Computed values

Within DFT (r2SCAN), As(Si)–Si(i) in diamond cubic Si (net charge +1, C1 with pseudo-Cs symmetry) (remark: the structure may be metastable in r2SCAN; further local modes may be missing) is found to have a shortest Si–Si bond length at the defect (64-site supercell, single k-point) of 2.300 Å and a total spin magnetic moment of 0 μB. A surface Si atom (bonded to Si and 4 Ti, and to Si of the adsorbate; 0.2 Å above the adsorbate-free surface's top heavy atom) beside intact adsorbed SiH2(NEt2)2 on bare C54-TiSi2(001) (coverage 0.64 per nm²) was studied in r2SCAN+rVV10 (remark: the thin slab distorts; the surface is metastable, as it has a lower form; partly dissociated, with a bond stretched by over 18%), where its bond distance R(Si–Si) equals 2.55 Å, its min. Si-Ti bond distance equals 2.67 Å, its maximum Si–Ti bond length equals 2.87 Å and its Si–Si bond distance to the adsorbed species equals 2.40 Å. Within r2SCAN+rVV10, a surface Si atom (bonded to 2 Si and Ge, and to O of the adsorbate; 0.7 Å below the adsorbate-free surface's top heavy atom) beside intact adsorbed MeOH on bare Si0.5Ge0.5(100), with buckled dimers (p(2×2)) (coverage 0.82 per nm²) (remark: one random arrangement of the alloy) is found to have a bond distance R(Si–Si) of 2.36 Å, a Si-Ge bond distance of 2.49 Å and a bond length between surface Si and adsorbate O of 1.91 Å.